First-principles data

Formula  System  Method  Remark  Result
Si(001)/Si2N2O interface  Si dangling bond (backed by three Si, a centre of the Pb family) near the interface, 0.8 Å into the Si from interface 1, total charge +1, reaction: Si-H + H on an anion → bare Si + H2  r²SCAN + harmonic transition-state theory  one path at one site in one model; only H's modes are counted; no tunnelling; the same calculation in HSE06 missed its lab check  kf,H/kf,D at 125 °C 3.9; kf,H/kf,D at 400 °C 2.4; reverse-rate isotope ratio, H over D, at T = 125 °C 2.2; reverse-rate isotope ratio, H over D, at T = 400 °C 2.1
C₃≡Si• centre near the nitrided SiO2/4H-SiC interfaces on the polar faces  0.7 Å into the 4H-SiC from interface 1, the Si face, (0001), of 4H-SiC against nitrided SiO2, total charge 0, reaction: Si-H → bare Si + H in a nearby bond  r²SCAN + harmonic transition-state theory  one path at one site in one model; the bonds that change differ from those named; only H's modes are counted, with one too many at the saddle; no tunnelling; the same calculation in HSE06 missed its lab check  kf,H/kf,D at 125 °C 0.7; kf,H/kf,D at 400 °C 0.8; reverse-rate isotope ratio, H over D, at T = 125 °C 1.0; reverse-rate isotope ratio, H over D, at T = 400 °C 1.0
a Si dangling bond (backed by two Si and one O) near the interface of SiO2 on Si(001)  1.2 Å into the Si from interface 1, total charge 0, reaction: Si-H → bare Si + H in a nearby bond  r²SCAN + harmonic transition-state theory  one path at one site in one model; only H's modes are counted; no tunnelling; the same calculation in HSE06 missed its lab check  kf,H/kf,D at 125 °C 1.9; kf,H/kf,D at 400 °C 1.6; reverse-rate isotope ratio, H over D, at T = 125 °C 1.7; reverse-rate isotope ratio, H over D, at T = 400 °C 1.5
dangling bond on a Si atom back-bonded to three Si, near the interface between SiO2 and Si-strained Si0.75Ge0.25(001)  0.8 Å into the Si0.75Ge0.25 from interface 2, total charge +1, reaction: Si-H + H in a bond of the channel → bare Si + H2  r²SCAN + harmonic transition-state theory  one path at one site in one model; the reactants have a lower arrangement; only H's modes are counted; no tunnelling; the same calculation in HSE06 missed its lab check  kf,H/kf,D at 125 °C 2.0; kf,H/kf,D at 400 °C 1.7
V_O defect in the interface region of a-HfO2 on a-InGaZn4O7  0.1 Å into the amorphous InGaZn4O7 from interface 2, total charge +1, reaction: H in the O vacancy → the vacancy + H on a nearby anion  r²SCAN + harmonic transition-state theory  one path at one site in one model; only H's modes are counted; no tunnelling; not checked against measurements  kf,H/kf,D at 125 °C 2.0; kf,H/kf,D at 400 °C 1.6
normal In-O bond near the amorphous SiO2/amorphous InGaZnO4 interface (model 2)  0.4 Å into the amorphous SiO2 from interface 1, total charge 0, reaction: In-O + NH3 → In-NH2 + H-O  r²SCAN + harmonic transition-state theory  one path at one site in one model; the bonds that change differ from those named; may include a change elsewhere in the stack; only H's modes are counted, with one too many at the saddle; no tunnelling; not checked against measurements  kf,H/kf,D at 125 °C 1.2; kf,H/kf,D at 400 °C 1.1; reverse-rate isotope ratio, H over D, at T = 125 °C 1.0; reverse-rate isotope ratio, H over D, at T = 400 °C 1.0